{"formula": "O2 on 1 ML Pt/Ir(111) with 3/8 ML coadsorbed oxygen (distant from the pair)", "xc": "the mean of r²SCAN and BEEF-vdW", "remark": "may be unconverged", "work function before O2 adsorption [eV]": 6.23}
{"formula": "O2 on an adsorbate-free rhodium monolayer supported on the iridium (111) surface", "xc": "r²SCAN (free layers: 2, k points: 12, layers: 4)", "remark": "may be unconverged", "work function before O2 adsorption [eV]": 5.08}